DFT (r2SCAN) run on OsCaK2O6 in No. 225 finished: computed VBM–CBM gap = 1.18 eV
hybrid DFT (HSE06) run on HfSrN2 in No. 129 finished: valence-band Nv*K* at the HSE06 level = 1.8, minimum effective mass of holes over all directions at the HSE06 level = 0.48 m_0, HSE06 hole effective mass along the heaviest direction = 9.89 m_0, min[E_VB1(k) − E_VB2(k)] for the top two valence bands near the VBM (HSE06) = 0.17 eV, assured hole complexity factor calculated with the HSE06 hybrid functional = 1.8, assured m*_DOS,h (HSE06) = 1.05 m_0
r2SCAN+U+rVV10 run on PbTi2Si2O25P6 in No. 148, (2-1-16) surface plane (remark: a learned potential puts a cut that couldn't be used 0.23 J/m² lower) finished: ionisation potential from a semi-local functional = 9.27 eV, depth of the conduction band minimum below the vacuum level in semilocal DFT = 6.09 eV
DFT (r2SCAN) run on Sc2B3C in Pmma finished: mass per unit volume = 3.93 g/cm^3, decomposition energy (negative if stable) = -26 meV atom⁻¹, cohesive energy per atom = 6.53 eV per atom, total DOS at the Fermi energy = 0.22 per eV per atom
B3LYP run on TlSr2ScV2O10 in P-1, neutral O vacancy finished: change in total supercell magnetisation on introducing a vacancy = 0.00 μ_B
derived from HSE06, and from a hydrogen-like model (on r2SCAN+rVV10's band mass), and from the study of a defect (r2SCAN+rVV10, against HSE06's band edges) run on HfSeS in No. 156, Cl substituting for S (ClS) finished: formation energy of the ionized donor at the CBM = 0.61 eV
DFT (r2SCAN) run on Ra3SnO in P63/mmc, (20-21) surface finished: surface energy σ = 0.48 J/m²
DFT (r2SCAN) run on AuPt3 in No. 166 finished: formation energy per atom = 0.03 eV per atom